First-principles data

Calculations on MgYScPd$_{3}$ (I4/mmm) with r2SCAN yield a formation energy of -0.83 eV/atom.

Calculations on a neutral strontium vacancy (V$_{Sr}$) (site 2 of 2) in Sr$_{3}$Ti$_{2}$SnO$_{9}$ (P-3m1) (30-atom simulation cell, with respect to the elemental phases) with MACE-MPA-0+D3(BJ) (machine-learned potential) yield an E$_{form}$ of 8.73 eV.

With PBEsol, we obtain for Y$_{6}$SiS$_{5}$ (C2/m) a bulk modulus K of 95 GPa.

With PBEsol, we obtain for Nb$_{2}$Ru (I4/mmm) a density of states within about 0.4 eV of the Fermi energy of 0.880 states/eV per atom.

Calculations on the (101) surface of Y3Ge2 (P4/mbm) (3.7 Å film) with HSE06 yield a work function Φ of 3.04 eV.

With r2SCAN, we obtain for the (0 1 0) surface of InAl$_{3}$AsSb$_{3}$ (Cm) (6.5-Å-thick slab) a surface energy of 0.61 J m-2.

With PBEsol, we obtain for copper replacing iron (Cu$_{Fe}$) (next to 6 Fe, 5 Mn and 3 Ni) in Mn$_{3}$Fe$_{3}$Ni (R3m) (1-in-12 replacement) (remark: doubtful) a ΔE$_{sub}$ of 0.52 eV.

With vdW-DF2, we obtain for a neutral interstitial nitrogen atom (N$_{i}$) in VPt$_{2}$Pd (P4/mmm) (32-atom supercell) a density of states within about 0.4 eV of the Fermi energy of 1.048 states/eV per atom, a spin polarization ratio near the Fermi energy of 49.36 %, a cell spin magnetic moment of 9.6 μB and a largest atomic spin magnetic moment of 1.237 μB.

Calculations on tantalum replacing titanium (Ta$_{Ti}$) (site 2 of 2) in TiSi$_{3}$C$_{4}$ (P3m1) (dopant: Ta, 25%) with HSE06 yield a theoretical HOMO-LUMO energy gap ΔE$_{HL}$ of 0.000 eV.

With r2SCAN, we obtain for Cr substituting for Mn (5-fold site) in Mn4N3 (I4/mmm) (1 in 20) a ΔE$_{sub}$ of -0.32 eV.

Calculations on Ga substituting for B in Sc2Rh5CuB2 (P4/mbm) (1 in 8) with MS-B86bl yield a density of states within about 0.4 eV of the Fermi energy of 0.496 states/eV per atom.

Calculations on the (1 0 0) surface of Ir$_{4}$Al (I4/m) (9.0-Å-thick slab) with LDA yield a work function Φ of 5.18 eV.

Calculations on Pb$_{4}$Se$_{3}$Te (P4/mmm) with HSE12 yield a theoretical largest energy gap near the Fermi level of 0.739 eV and a theoretical HOMO-LUMO energy gap ΔE$_{HL}$ of 0.739 eV.

Calculations on cesium replacing potassium (Cs$_{K}$) in KSrSb (P6$_{3}$/mmc) (1-in-16 replacement) with LDA yield a ΔE$_{sub}$ of 0.20 eV.

With r²SCAN+SOC, we obtain for silver replacing palladium (Ag$_{Pd}$) in Sc$_{4}$PdNi$_{3}$ (R-3m) (1-in-4 replacement) (remark: doubtful: it includes the strain energy of another functional's geometry) a ΔE$_{sub}$ of 1.42 eV.

With optPBE-vdW, we obtain for the (1 0 0) surface of Ta$_{3}$Mo (Pmma) (4.6-Å-thick slab) (remark: doubtful: it includes the strain energy of another functional's geometry) a surface energy of 2.61 J m-2.

Calculations on iron replacing rhodium (Fe$_{Rh}$) in V$_{6}$RhCu (Pm-3) (1-in-4 replacement) with PBEsol yield a ΔE$_{sub}$ of 0.44 eV.

Calculations on PtAuAg$_{2}$ (Pmm2) with vdW-DF3-opt2 yield a density of states within about 0.4 eV of the Fermi energy of 0.384 states/eV per atom.

Calculations on Cd$_{3}$ZnS$_{2}$Se$_{2}$ (P3m1) with HSE06 yield a theoretical largest energy gap near the Fermi level of 1.697 eV and a theoretical HOMO-LUMO energy gap ΔE$_{HL}$ of 1.697 eV.

With PBEsol, we obtain for NdNiSb$_{2}$ (P4/nmm) a volume of 22.4 Å^3/atom.

Calculations on a neutral Zn vacancy in ZrMoZn4 (F-43m) (24-atom cell) with r2SCAN yield a mean outward displacement of first-shell atoms from the defect site of -0.106 Å and a largest displacement magnitude among host-lattice atoms of 0.122 Å.

Calculations on a neutral ruthenium antisite on the cobalt site (Ru$_{Co}$) (next to 7 Si) in Ru$_{3}$Co$_{5}$Si$_{8}$ (R3) (32-atom supercell) with r2SCAN yield a mean outward displacement of first-shell atoms from the defect site of 0.035 Å and a largest displacement magnitude among host-lattice atoms of 0.076 Å.

With PBEsol, we obtain for LaSbO$_{4}$ (C2/c) a median optical transition energy E$_{med}$ of 8.295 eV.

With r²SCAN+rVV10, we obtain for iron replacing nickel (Fe$_{Ni}$) in CaNi$_{2}$Zn$_{3}$ (P6/mmm) (1-in-12 replacement) (remark: doubtful) a density of states within about 0.4 eV of the Fermi energy of 0.441 states/eV per atom.